YHg2Ga2 [No. 139]
functional: AM05
remark: doubtful: it includes the strain energy of another functional's geometry
energy of formation: -0.3 eV/atom

Mo2Al3 [I4/mmm], -1.2% biaxial strain in the (001) plane
functional: rSCAN
density of states within about 0.2 eV of the Fermi level: 0.494 states/eV per atom

Hf2NiSi2 [No. 12], (001) in-plane biaxial strain of +2.4%
functional: PET-OMat-S (machine-learned potential)
volume: 16 Å³/atom

RbInI4O12 [No. 5], (001) in-plane biaxial strain of -0.5%
functional: HSE
theoretical smallest direct gap: 4.598 eV

boron triiodide (BI3) [No. 176], 8 GPa
functional: r²SCAN
theoretical band gap: 2.0 eV

SrIn4As2 [No. 12], constrained to the BaIn4As2 lattice
functional: GGA-PBEsol
density of states within about 0.2 eV of the Fermi level: 0.409 states/eV per atom

CuHg2GaS4 [No. 39]
functional: HSE
theoretical band gap: 0.8 eV

Ni3Ag6Sn2Bi [P3m1], on the lattice of Ni3Cu6Sn2Bi
functional: r²SCAN
density of states within about 0.4 eV of the Fermi level: 0.335 states/eV per atom

InTeS [P21/c]
functional: MVS
reflectance at 589 nm: 38.28 %
refractive index at 589 nm: 3.975
extinction coefficient at 589 nm: 1.004
refractive index at 193 nm: 1.980
extinction coefficient at 193 nm: 1.884

AlB4N5 [No. 82], uniaxial [001] strain of +1.5%
functional: TASK
mean electron mass: 0.39 m_e

L12 FePt3 [No. 221], 10 GPa
functional: rSCAN
remark: not the ground state
net moment: 1.2 μB/atom
lab value: FePt3 (disordered fcc, Fm-3m) at ambient pressure: saturation moment per atom = 1 μB (disordered by cold working, low temperature)

C2H4N2S2 [P21/c], at 1 GPa
functional: rVV10
remark: doubtful
hole mass (harmonic mean over directions): 2.356 m_e

La3O [P6322], on the lattice of Y3O
functional: PBEsol+U
density of states within about 0.2 eV of the Fermi level: 1.123 states/eV per atom

C4H12Cl2CoN20 [No. 104], 4 GPa
functional: r²SCAN
remark: doubtful
hole mass (harmonic mean over directions): 1.265 m_e

C2H8CaN2O4Te2 [No. 14], 8 GPa
functional: rVV10
volume: 11 Å³/atom

ZrAl3-type Pd3In [I4/mmm], +0.5% uniaxial strain along [001]
functional: GGA-PBEsol
theoretical band gap: 0.0 eV